Q: What does DFT-r2SCAN give for a Ga atom (neighbours O at 1.83, 1.84 and 1.86 Å; H at 1.59 Å; nearest metal Zn at 2.91 Å; 1.59 Å from the defect) at an O vacancy holding one H (charge -1; as H on metal; the missing O was bonded to 1 In, 1 Ga and 1 Zn; nearest metals Ga at 1.8 Å, Zn at 2.1 Å, In at 2.6 Å, Zn at 2.7 Å and Zn at 3.3 Å) in amorphous-phase InGaZnO4 (remark: such values missed their lab check; a learned potential made the glass; it may ionize in a larger cell; metals trap two of the electrons, and in HSE06 such forms are almost never as stable as charge +1; includes a lasting rearrangement of the glass)?
A: The ⁷¹Ga quadrupole coupling constant (C_Q) is -12.2 MHz and the quadrupolar asymmetry is 0.73.